sylvanite AgAuTe4 was studied in vdW-DF3-opt2 (remark: the same as without the splitting, since it is a metal in vdW-DF3-opt2), where its maximum Gamma-point phonon wavenumber with the LO-TO correction equals 162 1/cm.

Experimentally, CoO (Fm-3m) has a zone-centre LO phonon of 552 cm⁻¹ (rock-salt, 298 K, IR reflectance). Within PBE+U, rock-salt CoO (Fm-3m) is found to have a maximum Gamma-point phonon wavenumber with the LO-TO correction of 520 1/cm.

When NaCl (Fm-3m) is measured, the zone-centre LO phonon is 265 cm⁻¹. rocksalt sodium chloride was studied in RPBE, where its maximum Gamma-point phonon wavenumber with the LO-TO correction equals 234 1/cm and its wavenumber of the LO mode at the zone centre equals 234 1/cm.

wolframite-type manganese tungstate was studied in BLYP, where its maximum Gamma-point phonon wavenumber with the LO-TO correction equals 780 1/cm.

Within PBE+D3, silver tungstate (Pnn2) is found to have a maximum Gamma-point phonon wavenumber with the LO-TO correction of 862 1/cm.

Within r2SCAN+D3, spinel zinc ferrite (remark: with HSE06's ε∞) is found to have a maximum Gamma-point phonon wavenumber with the LO-TO correction of 661 1/cm.

Within revPBE+D3, monoclinic gallium telluride (C2/m) is found to have a maximum Gamma-point phonon wavenumber with the LO-TO correction of 281 1/cm.

In the lab, BaO (Fm-3m) shows a zone-centre LO phonon of 425 cm⁻¹ (cubic). NaCl-type barium oxide was studied in B3LYP, where its maximum Gamma-point phonon wavenumber with the LO-TO correction equals 401 1/cm and its wavenumber of the LO mode at the zone centre equals 401 1/cm.

orthorhombic aluminum tungstate was studied in r2SCAN+D3 (remark: D3 may have made this false), where its maximum Gamma-point phonon wavenumber with the LO-TO correction equals 1065 1/cm.

Measurements on MgO (Fm-3m) find a zone-centre LO phonon of 743 cm⁻¹. MgO (Fm-3m) was studied in RPBE, where its maximum Gamma-point phonon wavenumber with the LO-TO correction equals 662 1/cm and its wavenumber of the LO mode at the zone centre equals 662 1/cm.

KEuGeS4 (P21) was studied in BLYP (remark: the same as without the splitting, since it is a metal in BLYP), where its maximum Gamma-point phonon wavenumber with the LO-TO correction equals 363 1/cm.

Within DFT-r2SCAN, copper(II) metaarsenite (P42/mbc) (remark: with HSE06's ε∞) is found to have a maximum Gamma-point phonon wavenumber with the LO-TO correction of 784 1/cm.

Experimentally, SrF2 (Fm-3m) has a zone-centre LO phonon of 384 cm⁻¹ (fluorite, 80 K). cubic strontium fluoride was studied in DFT (LDA), where its maximum Gamma-point phonon wavenumber with the LO-TO correction equals 399 1/cm and its wavenumber of the LO mode at the zone centre equals 399 1/cm.

Within BEEF-vdW, rocksalt niobium carbide (remark: the same as without the splitting, since it is a metal in BEEF-vdW) is found to have a maximum Gamma-point phonon wavenumber with the LO-TO correction of 514 1/cm.

Within r2SCAN+D3, beta-potassium chromate is found to have a maximum Gamma-point phonon wavenumber with the LO-TO correction of 994 1/cm.

Experiment gives LiCl (Fm-3m) a zone-centre LO phonon of 398 cm⁻¹ (derived from TO frequency and measured dielectric constants, Lyddane-Sachs-Teller relation). B1 lithium chloride was studied in DFT-r2SCAN, where its maximum Gamma-point phonon wavenumber with the LO-TO correction equals 400 1/cm and its wavenumber of the LO mode at the zone centre equals 400 1/cm.